Computed values

* B2 FeCo, -3% [110] uniaxial strain, lateral dimensions fixed: GGA-PBEsol net magnetic moment 2.19 μB per atom [experiment: unstrained FeCo (Pm-3m): saturation moment per atom 2.4 μB (nearly complete atomic order)]
* tetragonal Co6NbAl [#123]: GGA-PBEsol net magnetic moment 0.22 μB per atom